Computed values

We ran r²SCAN on RhSBr (space group C2/m) and found that its band gap E$_g$ neglecting spin-orbit coupling (r2SCAN) is 0.91 eV.
We ran r2SCAN+U+rVV10 on Ga$_2$TiF$_6$ (space group P$\bar{3}$m1) and found that its m$_e$* in the ab plane is 16 m0 and its electron effective mass along c is 20 m0.
We ran r²SCAN on TaMn$_4$Ir (space group F$\bar{4}$3m) and found that its interband imaginary permittivity ε″ at 3 eV is 20 and its interband imaginary permittivity ε″ at 5 eV is 12.
When V12Rh3Ir (space group Pmmm) is calculated with r²SCAN, the DOS at the Fermi level is 0.50 per eV per atom.
When MnCu$_8$Zn$_2$ (space group P$\bar{1}$) is calculated with r²SCAN, the plasma frequency is 5.43 eV, the RMS Fermi velocity is 7.10 ×10⁵ m/s, the ρλ is 12.6 ×10⁻¹⁶ Ω m², the lowest plasma frequency ω$_p$ is 4.29 eV, the plasma frequency along the direction where it is highest is 6.34 eV and the resistivity–mean free path product along the best axis is 9.70 ×10⁻¹⁶ Ω m².
When C$_{14}$H$_8$ClCrHgNO$_3$ (space group P2$_1$) is calculated with r2SCAN+rVV10 shifted to the HSE06 gap, the refractive index n (λ → ∞) is 1.96, the high-frequency dielectric constant is 3.83, the n at 589 nm is 2.04, the double refraction at long wavelengths is 0.076, the birefringence (λ = 589 nm) is 0.064 and the Abbe number is 14.
When Mn$_4$GaC$_2$ (space group Cmcm) is calculated with r²SCAN, the plasma frequency is 3.05 eV, the RMS Fermi velocity is 3.22 ×10⁵ m/s, the ρλ is 18.4 ×10⁻¹⁶ Ω m², the lowest plasma frequency ω$_p$ is 2.70 eV, the plasma frequency along the direction where it is highest is 3.46 eV and the resistivity–mean free path product along the best axis is 14.7 ×10⁻¹⁶ Ω m².
When Sr4Ni3O9 (space group P321) is calculated with r2SCAN+U, the formation energy from the elements is -2.10 eV/atom.
When FeAl3 (space group Cmcm) is calculated with r²SCAN, the average Bader volume per Fe atom is 27.9 Å³ and the average Bader volume per Al atom is 9.5 Å³.
When Na$_4$Sc$_3$CrO$_8$ (space group R$\bar{3}$m) is calculated with r2SCAN+U, the energy separation to the next valence band of the same spin is 0.09 eV.
When C5H11NNiO7S (space group P21) is calculated with r2SCAN+rVV10, the K$_0$ is 26 GPa.
We ran r²SCAN on TiMnP (space group Pnma) and found that its plasma frequency is 1.74 eV, its RMS Fermi velocity is 2.77 ×10⁵ m/s, its ρλ is 47.5 ×10⁻¹⁶ Ω m², its lowest plasma frequency ω$_p$ is 1.46 eV, its plasma frequency along the direction where it is highest is 1.87 eV and its resistivity–mean free path product along the best axis is 40.4 ×10⁻¹⁶ Ω m².